DFT results

Pb5Li18Si3 [P3m1] by r²SCAN -> N(E) within ~0.4 eV of EF 0.214 states/eV per atom